First-principles data

the Si diffusion step along Si⁰–Si³⁺–O in SiO<sub>2</sub>/Si(110) interface model A (entry 8, d(Si–Si) = 2.34 Å, ∠Si–O–Si = 134°) was studied in HSE, where its formation energy relative to the atom in crystalline Si equals 4.12 eV, its energy change in the hop equals -0.680 eV and its migration barrier equals 0.92 eV.
Sb hopping along Si⁰-Si²⁺-O at a Si(001)/SiO2 interface, model A (entry 28: Si-Si 2.35 Å, Si-O-Si 141°) was studied in HSE06 (CP2K, on relaxed structures), where its formation energy relative to the atom in crystalline Si equals 4.41 eV.
Within HSE, C hopping along Si⁰-Si³⁺-O at a Si(110)/SiO2 interface, model H (entry 17: Si-Si 2.34 Å, Si-O-Si 129°) is found to have a formation energy relative to the atom in crystalline Si of 1.88 eV, an energy change in the hop of 2.01 eV and a migration barrier of 2.46 eV.
Within r2SCAN (VASP, on a learned potential's structure), P hopping along Si³⁺-O-Si⁴⁺ at a Si(110)/SiO2 interface, model B (across 26: Si-O-Si 138°) is found to have a formation energy relative to the atom in crystalline Si of 4.71 eV.
B diffusion along the Si³⁺-Si³⁺-O path at the Si(001)/SiO<sub>2</sub> interface (model B, entry 2, Si-Si bond length 2.26 Å, Si-O-Si bond angle 125°) was studied in HSE, where its formation energy relative to the atom in crystalline Si equals 4.13 eV, its energy change in the hop equals -2.57 eV and its migration barrier equals 0.29 eV.
arsenic moving along the Si³⁺–O–Si³⁺ bridge (no. 21, bond angle 146°) at a rough boundary between (001)-oriented silicon and SiO<sub>2</sub> was studied in PET-MAD (a learned potential, repeats: 2x2x1), where its formation energy relative to the atom in crystalline Si equals 3.96 eV.
Within r2SCAN (VASP, on a learned potential's structure, mesh: 2, spin orbit: False), Se hopping along Si⁰-Si²⁺-Ge(for O) at a Si(001)/SiO2 interface, model B (entry 45: Si-Si 2.33 Å, Si-O-Si 149°) is found to have a formation energy relative to the atom in crystalline Si of 0.64 eV.
Within HSE, the Ge diffusion hop via O-Sn-O, with Sn occupying the Si⁴⁺ site, at a +4.0%-strained SiO<sub>2</sub>/Si(110) interface (model A, around site 24, ∠Si-O-Si = 143° and 150°) is found to have a formation energy relative to the atom in crystalline Si of 1.95 eV.
oxygen diffusion via the Si⁰-Si²⁺-O pathway in Si(001)/SiO<sub>2</sub> interface model A (entry 12, d(Si-Si) = 2.33 Å, ∠Si-O-Si = 138°) was studied in r2SCAN (VASP, relaxed, arrangements: 3), where its formation energy relative to the atom in crystalline Si equals -0.49 eV.
Within HSE, Ge migration along Si⁰–Ge–CH<sub>2</sub> (Ge substituting for Si³⁺ and CH<sub>2</sub> for O) at the Si(110)/SiO<sub>2</sub> interface (model G, entry 7, Si–Si distance 2.42 Å, Si–O–Si angle 128°) under +4.0% strain is found to have a formation energy relative to the atom in crystalline Si of 1.91 eV and an energy change in the hop of 0.01 eV.
Mg hopping along O-Sn(for Si⁴⁺)-O at a Si(110)/SiO2 interface, model B (around 20: Si-O-Si 138° and 142°) was studied in r2SCAN (VASP, relaxed, force limit: 0.01), where its formation energy relative to the atom in crystalline Si equals -6.07 eV.
Within r2SCAN (VASP, relaxed, arrangements: 8, force limit: 0.015), the O–Ge–O diffusion pathway for beryllium around site 141 in Ge-substituted amorphous SiO<sub>2</sub> (Ge in place of Si⁴⁺, model E, Si–O–Si angles of 164° and 120°) is found to have a formation energy relative to the atom in crystalline Si of -0.86 eV.
Within HSE06 (VASP, on relaxed structures), the O-Al-O migration pathway of K in non-crystalline SiO<sub>2</sub> with Al in place of Si⁴⁺ (structural model A, 137° and 138° Si-O-Si angles around site 79) is found to have a formation energy relative to the atom in crystalline Si of -11.23 eV.
Within r2SCAN (VASP, on a learned potential's structure, mesh: 2), the Si⁰→Si¹⁺→O diffusion step of helium at the (110)-oriented Si/SiO<sub>2</sub> boundary (interface model B, entry no. 28, Si–Si = 2.34 Å, Si–O–Si = 133°) is found to have a formation energy relative to the atom in crystalline Si of -1.18 eV.
Within HSE06 (CP2K, on relaxed structures, arrangements: 3, mesh: 1), F hopping along Si⁰-Si³⁺-O at a thick Si(001)/SiO2 interface, model H (entry 22: Si-Si 2.42 Å, Si-O-Si 142°) is found to have a formation energy relative to the atom in crystalline Si of -1.92 eV.
the interfacial O-Si⁴⁺-O hop of Pb in Si(110)/SiO<sub>2</sub> (model D, site 8, θ(Si-O-Si) = 127°, 136°) was studied in HSE (remark: the structure didn't stay intact), where its formation energy relative to the atom in crystalline Si equals 2.36 eV.
Within HSE, across-type hop 12 of one Si atom along Si²⁺–O–C at the Si(110)–SiO<sub>2</sub> boundary (model D, 134° Si–O–Si bridge with its Si³⁺ replaced by C) is found to have a formation energy relative to the atom in crystalline Si of 2.49 eV and an energy change in the hop of -0.930 eV.
Within PET-MAD (a learned potential), Ca hopping along O-Si⁴⁺-O in amorphous SiO2, model A (around 110: Si-O-Si 150° and 144°) at +2.0% strain is found to have a formation energy relative to the atom in crystalline Si of -3.84 eV and a migration barrier of 3.03 eV.
Na hopping along O-Si⁴⁺-O in amorphous SiO2, model A (around 40: Si-O-Si 128° and 128°) was studied in HSE, where its formation energy relative to the atom in crystalline Si equals -0.93 eV, its energy change in the hop equals -0.02 eV and its migration barrier equals 0.91 eV.